{"formula": "an isolated pair of neutral B and Au atoms", "case": "lowest electronic state found, relative to the separate atoms", "xc": "scalar-relativistic MP2", "remark": "not checked against measurements", "two-body interaction energy at 1.1 Å separation [eV]": 23.61, "two-body interaction energy at 1.2 Å separation [eV]": 12.50, "two-body interaction energy at 1.3 Å separation [eV]": 5.514, "two-body interaction energy at 1.4 Å separation [eV]": 1.132, "two-body interaction energy at 1.5 Å separation [eV]": -1.549, "two-body interaction energy at 1.6 Å separation [eV]": -3.094}
{"formula": "amorphous In-Ga-Zn oxide (In:Ga:Zn = 1:3:2)", "case": "O atom (neighbours Ga at 1.80 Å (which has 4 O), Ga at 1.83 Å (4 O), Ga at 2.34 Å (5 O); 2.99 Å from the defect) at an O vacancy (charge +2; the missing O was bonded to 1 Ga and 2 Zn; nearest metals Zn at 2.4 Å, Zn at 2.6 Å, Ga at 2.8 Å, Ga at 3.4 Å and Ga at 3.4 Å)", "xc": "r2SCAN ΔSCF", "remark": "not checked against measurements; a learned potential made the glass; without the cell's charged background, about 0.2 eV higher per unit of positive charge", "O 1s core-level binding energy shift relative to the O average in the defect-free film [eV]": 0.00}
{"formula": "titanium", "sg": "P63/mmc", "case": "interstitial copper (Cu_i) diffusion", "xc": "r2SCAN", "m_Cu, lowest-energy state [μB]": 0.0, "relaxation volume in the lowest-energy state [Å3]": 12.9, "d_min(Cu-Ti) in the lowest-energy configuration [angstrom]": 2.29}
{"formula": "chlorine–chromium neutral-atom pair in isolation", "case": "lowest-energy electronic solution found, classical scattering integral over the repulsive part of the pair potential, energy as ECM", "xc": "scalar-relativistic r2SCAN", "remark": "not checked against measurements", "momentum-transfer cross section at 100 eV [Å²]": 3.15, "momentum-transfer cross section at 300 eV [Å²]": 1.86, "momentum-transfer cross section at 1000 eV [Å²]": 0.921, "momentum-transfer cross section at 3000 eV [Å²]": 0.421}
{"formula": "amorphous InGaZnO4 (cooled at 3 K/ps)", "case": "Zn atom (neighbours O at 1.91, 1.99, 2.09 and 2.26 Å; H at 1.81 Å; nearest metal Zn at 2.81 Å; 1.81 Å from the defect) at an O vacancy holding one H (charge +1; as H on metal; the missing O was bonded to 2 In, 1 Ga and 1 Zn; nearest metals In at 2.1 Å, Zn at 2.2 Å, Ga at 2.2 Å, In at 2.8 Å and Ga at 3.3 Å)", "xc": "LAK ΔSCF on r2SCAN geometries", "remark": "not checked against measurements; a learned potential made the glass; includes a lasting rearrangement of the glass; without the cell's charged background, about 0.2 eV higher per unit of positive charge", "Zn 2p core-level binding energy shift relative to the Zn average in the defect-free film [eV]": -0.08}
{"formula": "TiNBr_ad → TiN_ad + Br_ad on the (100) facet of TiN terminated by both N and Ti", "xc": "r2SCAN+rVV10//rev-vdW-DF2", "remark": "the same calculation in rev-vdW-DF2 missed its lab check", "activation barrier relative to the adsorbed reactant [eV]": 1.23}
{"formula": "germanium–zirconium neutral-atom pair in isolation", "case": "lowest-energy electronic solution found, classical scattering integral over the repulsive part of the pair potential, energy as ECM", "xc": "scalar-relativistic LDA", "remark": "not checked against measurements", "momentum-transfer cross section at 100 eV [Å²]": 4.33, "momentum-transfer cross section at 300 eV [Å²]": 2.67, "momentum-transfer cross section at 1000 eV [Å²]": 1.44, "momentum-transfer cross section at 3000 eV [Å²]": 0.772}
{"formula": "the bcc Mo(110) / 44.3 O atoms per nm² / bcc W(110) junction", "case": "listed from the bottom up, strained by up to 0.3%, close-packed rows parallel", "xc": "r2SCAN + Landauer transport", "remark": "this method missed its lab check on sharp joins of pure metals; an idealized interface; a lower structure may exist", "areal resistance [fΩ m²]": 24.6, "mean electron reflectance for upward incidence from the lower Mo [%]": 96.6, "mean electron reflection probability for incidence from the upper W [%]": 95.2, "G/A (Landauer) [×10¹⁵ S/m²]": 0.03898}